Compound & Case & Functional & Remark & Valence band maximum relative to the Fermi level [eV] & Height of the conduction-band minimum (CBM) above the Fermi energy [eV] \\
\hline
Cd-doped GaAlAs$_{2}$ (P-4m2, 6.25% of Ga sites substituted, 6.8×10²⁰ cm⁻³) & chemically ordered alloy, periodic neutral impurities, r2SCAN lattice of the undoped host, spin-orbit coupling neglected & TASK on r2SCAN geometries & not checked against measurements & 0.182 & 2.125 \\
Zn-doped GaAlAs$_{2}$ (P-4m2, 3.12% of Al sites substituted, 3.4×10²⁰ cm⁻³) & chemically ordered alloy, periodic neutral impurities, r2SCAN lattice of the undoped host, spin-orbit coupling neglected & r²SCAN & not checked against measurements & 0.118 & 1.522 \\